Computed values

With r2SCAN+rVV10, we obtain for the reaction O-H* + Ti(OtBu)4 → O-Ti(OtBu)3* + tBuOH (first ligand exchange) on OH-terminated anatase TiO2(001) with 4.7 terminal OH groups per nm² (1.28 nm² cell) (remark: crowded by its periodic images) a zero-point energy correction to the adsorption energy before reaction of -0.01 eV.
Calculations on the etch step *NH + HF(g) → F (on 1 W) + *NH-H (HF splitting its H-F bond; once the site has reacted with 1 HF) on bare tetragonal W2N(001), of the β-Mo2N type (1.46 nm² cell) with r2SCAN+rVV10 (remark: the surface is metastable, as it has a lower form) yield a zero-point correction to the adsorption energy before reaction of 0 eV and a zero-point energy correction to the reaction energy, from separated reactants to product of 0.14 eV.
With r2SCAN+rVV10, we obtain for the reaction Si-H* + Ta(OEt)5 → Si-Ta(OEt)4* + EtOH (ligand exchange on a hydrogen-ended surface) on dimerized silicon (100)-(2×1) with one Si–H bond per dimer atom (1.18 nm² cell) a zero-point energy correction to the adsorption energy before reaction of 0.00 eV and a zero-point energy correction to the reaction energy (separated reactants to separated products) of 0.08 eV.
With r2SCAN+rVV10, we obtain for the etch step (*Ge)(*GeH)(*Si)Si(OH) + HBr(g) → (*Ge)(*Si)SiBr(OH) + *GeH2 (HBr breaking the Si-Ge dimer bond) on Si0.5Ge0.5(100), with OH on each dimer's Si and H on its Ge, on alternate sides of the row (at the Si that starts bonded to O at 1.66, Si at 2.36, Ge at 2.40 and Ge at 2.46 Å, whose 2.46 Å bond breaks, 1.22 nm² cell) (remark: one random arrangement of the alloy) a ZPE correction to the reactant adsorption energy of 0.04 eV and a ZPE correction to the reaction energy (separated reactants → product) of 0.07 eV.
With r2SCAN+rVV10, we obtain for the reaction O-H* + TiCl4 → O-TiCl3* + HCl (first ligand exchange) on AlN(10-10) with every surface Al capped by one OH and every surface N by one H (0.93 nm² cell) a zero-point energy correction to the adsorption energy before reaction of 0.04 eV.
With r2SCAN+rVV10, we obtain for the ligand transfer F* + BCl3 → Cl* + BFCl2, which hands Cl to a top Al atom (originally bonded to 5 F; already with 2 Cl in place of as many F) on α-AlF3(01-12) at its fivefold site (1.92 nm² cell) a zero-point correction to the adsorption energy before reaction of 0.04 eV.